SiO2 on Si0.75Ge0.25(001) strained to Si, Si dangling bond (backed by two Si and one Ge, a model of the Pb1 centre) near the interface, 1.0 Å into the Si0.75Ge0.25 from interface 1, total charge +1, reaction: Si-H + H on an anion → bare Si + H2
functional: HSE06
remark: one path at one site in one model; the H2 is bound to the site; this method missed its lab check
saddle-point energy referenced to the lone neutral dangling bond, a free H2 molecule and a hole at the Si0.75Ge0.25 VBM: 0.42 eV
energy of the final configuration relative to an isolated uncharged dangling bond, H2 in vacuum and a hole at the valence-band maximum of Si0.75Ge0.25: 0.30 eV